Q: What does r²SCAN give for Mn_In in ZnInGaO₄ (indium gallium zinc oxide) in R3m (ordered configuration, +1 charge state, 3 unpaired spins)?
A: The manganese–oxygen distance for the 3 closest oxygen neighbors is 1.96 angstrom, the harmonic manganese–oxygen stretch constant for the 3 closest oxygen atoms is 4.0 eV/Å², the manganese–oxygen separation for the 4th to 6th closest neighbouring oxygen atoms is 1.97 angstrom and the Mn–O stretching force constant for the 4th to 6th nearest O atoms is 3.3 eV/Å².